First-principles data

PBE gives a neutral Nb antisite on the Ti site in TiNb$_{2}$TaC$_{4}$ (P2/m) (32 atoms per supercell) a density of states within about 0.4 eV of the Fermi energy of 0.343 states/eV per atom.
vdW-DF-C09 predicts that the (0001) face of 2H-Ag (thickness t = 9.5 Å) has a specific surface energy of 1.28 J/m^2. As measured, Ag (Fm-3m) has a mean surface energy of 1.14 J/m².
PBEsol gives the (001) face of keatite (SiO$_{2}$) (thickness t = 9.1 Å) an average nearest-neighbor distance of 1.599 Å, a slab thickness between the outermost nuclei of 9.297 Å and a minimum interatomic distance of 1.513 Å.
PBE gives Zn substituting for Ti in B2 CoTi (Pm-3m) (1 in 16) (remark: doubtful) a density of states within about 0.4 eV of the Fermi energy of 0.892 states/eV per atom, a total spin moment m$_{s}$ of the cell of 12.25 Bohr magnetons and a largest on-site spin moment of 1.011 Bohr magnetons.
PBE+D3(BJ) predicts that a nanosheet of Sb$_{2}$Te$_{3}$ (R$\bar{3}$m) (number of layers: 1) has a CBM depth below vacuum of 4.13 eV.
PBE predicts that Sr$_{7}$Mg (P$\bar{6}$m2) has an enthalpy of mixing ΔH$_{mix}$ with respect to pure P63/mmc strontium and P63/mmc magnesium of 38.25 meV per atom.
SevenNet-l3i5 (machine-learned potential) gives the (100) face of ordered Hf$_{0.5}$Ti$_{0.5}$O$_{2}$ (I$\bar{4}$m2) (thickness t = 3.9 Å) a specific surface energy of 0.61 J/m^2.
PBE predicts that the (010) surface of Nb2W3 (Fmmm) (9.1 Å film) has an average nearest-neighbor distance of 2.734 Å, a slab thickness between the outermost nuclei of 6.885 Å and a minimum interatomic distance of 2.670 Å.